First-principles data

Crystal; Space group; Functional; Remark; Formation energy [eV per atom]
C6H8Cl2N2Pd; P2/c; r2SCAN+rVV10; -; -0.26
ZrRuCoAl; F-43m; RPA@PBEsol; doubtful: it includes the strain energy of another functional's geometry; -0.60
La₅Ag₄Si; No. 123; PET-OMAD-S (machine-learned potential); -; -0.43
ordered Sr₁.₅Ca₁.₅Pb₅; No. 5; DFT (PBEsol); -; -0.46